Calculated properties

* otherwise H-covered Si(001)-2×1, band of the antisymmetric deformation of CH3 bonded to Si (2 modes per cell) at the reacting site after the step SiH3CH3(g) → SiH2CH3* + H* (at the two atoms of one dimer (bare Ge and bare Ge)), 2.4 nm² cell: r²SCAN+rVV10 (remark: not checked against measurements; this method's intensities are noisy on Si and Ge, and weak ones by twofold or more; the product may have lower forms) surface-normal component of the infrared intensity per cell 11 km/mol
* amorphous SiO2 surface model (OH coverage = 4.1 nm⁻²), band of the bend of OH bonded to Si (mixed with the Si-O stretch of OH bonded to Si; motion of the slab's own bonds; the higher in wavenumber of 2 such; one mode per cell) at the reacting site before the step O-H* + SiMe3Cl → O-SiMe2Cl* + CH4, A_cell = 1.5 nm²: PBEsol (remark: not checked against measurements; one small patch, and a learned potential made the glass; less sure, as it couples to atoms that were held) surface-normal component of the infrared intensity per cell 76 km/mol